First-principles data

crystal	symmetry	system	functional	remark	theoretical widest gap in the density of states around EF [eV]	measured
zinc-blende GaN	F-43m	zirconium replacing gallium, 1 in 16	HSE06	doubtful: the k-mesh, or the interpolation on it, may be too coarse	2.931	undoped GaN (β, F-43m): band gap = 3.23 eV (300 K, direct)